compound & system & functional & remark & Bader charge on Ne [e] & max. glass-atom displacement [Å] & E$_{strain}$ (glass) [eV] \\
\hline
a-La$_2$Si$_2$O$_7$ & one Ne atom, at one cell's bottleneck, in a ring of 4 La and 4 O atoms, centred 1.61 Å from the nearest atom of the undisturbed glass, closest contact Ne to O 2.23 Å, at the transition state & r2SCAN+rVV10 & a learned potential made the glass; bonds of the glass change & -0.04 & 0.82 & 0.71 \\